bare Al(111), ordered monolayer of the carboxylic acid C13H10O2 (R-COOH → RCOO* + ½ H2, R = biphenyl-4-yl), 4.84 molecules per nm², 2 per cell / optB88-vdW on rev-vdW-DF2 geometries (remark: not checked against measurements; noisy by about 0.05 eV) / WF of the uncoated surface: 4.21 eV
bare Ti(0001), ordered monolayer of the amine C6H7N (R-NH2 → RNH2*, R = phenyl), 3.85 molecules per nm², 2 per cell / rev-vdW-DF2 (remark: not checked against measurements; r2SCAN+rVV10's magnetism here may be an artefact) / WF of the uncoated surface: 4.58 eV
Au(111) (clean surface), ordered monolayer of the alcohol C8H18O (R-OH → RO* + ½ H2, R = octyl), molecules packed at 5.49 per nm², 2 to a cell / optB88-vdW on rev-vdW-DF2 geometries (remark: not checked against measurements; noisy by about 0.05 eV; without the herringbone reconstruction) / WF of the uncoated surface: 5.49 eV
Ta(110) (clean surface), ordered monolayer of the carboxylic acid C13H23F3O2 (R-COOH → RCOO* + ½ H2, R = 12,12,12-trifluorododecyl), molecules packed at 3.72 per nm², 2 to a cell / rev-vdW-DF2 (remark: not checked against measurements) / WF of the uncoated surface: 5.06 eV
Re(0001) (clean surface), ordered monolayer of the carboxylic acid C9H18O2 (R-COOH → RCOO* + ½ H2, R = octyl), molecules packed at 4.36 per nm², 2 to a cell / optB88-vdW on rev-vdW-DF2 geometries (remark: not checked against measurements; noisy by about 0.05 eV) / WF of the uncoated surface: 5.26 eV
bare RuO₂(110) surface, ordered monolayer of the sulfonic acid C8H18O3S (R-SO3H → RSO3* + H*, R = octyl, H* on a surface anion), molecules packed at 5.1 per nm², 2 to a cell / rev-vdW-DF2 (remark: not checked against measurements; r2SCAN+rVV10's magnetism here may be an artefact) / WF of the uncoated surface: 5.70 eV
bare Ag(111), ordered monolayer of the thiol C11H22S (R-SH → RS* + ½ H2, R = undec-10-enyl), 5.56 molecules per nm², 2 per cell / r²SCAN+rVV10 on rev-vdW-DF2 geometries (remark: not checked against measurements) / WF of the uncoated surface: 4.53 eV
bare Pt(111), ordered monolayer of the carboxylic acid C12H24O2 (R-COOH → RCOO* + ½ H2, R = undecyl), 5 molecules per nm², 1 per cell / optB88-vdW on rev-vdW-DF2 geometries (remark: not checked against measurements; noisy by about 0.05 eV) / WF of the uncoated surface: 5.99 eV
bare θ-TaN(0001), ending in Ta, ordered monolayer of the carboxylic acid C13H26O2 (R-COOH → RCOO* + ½ H2, R = dodecyl), 5.38 molecules per nm², 2 per cell / r²SCAN+rVV10 on rev-vdW-DF2 geometries (remark: not checked against measurements) / WF of the uncoated surface: 5.24 eV
bare Ru(10-10), ordered monolayer of the phosphonic acid C4H11O3P (R-PO(OH)2 → RPO3H* + ½ H2, R = butyl), 4.36 molecules per nm², 1 per cell / optB88-vdW on rev-vdW-DF2 geometries (remark: not checked against measurements; noisy by about 0.05 eV) / WF of the uncoated surface: 5.04 eV
bare RuAl(110) surface, ordered monolayer of the carboxylic acid C5H10O2 (R-COOH → RCOO* + ½ H2, R = butyl), molecules packed at 3.99 per nm², 1 to a cell / optB88-vdW on rev-vdW-DF2 geometries (remark: not checked against measurements; r2SCAN+rVV10's magnetism here may be an artefact; noisy by about 0.05 eV) / WF of the uncoated surface: 4.91 eV
bare WC(0001), ending in W, ordered monolayer of the phosphonic acid C12H27O3P (R-PO(OH)2 → RPO3H* + ½ H2, R = dodecyl), molecules packed at 3.9 per nm², 2 to a cell / optB88-vdW on rev-vdW-DF2 geometries (remark: not checked against measurements; noisy by about 0.05 eV) / WF of the uncoated surface: 5.10 eV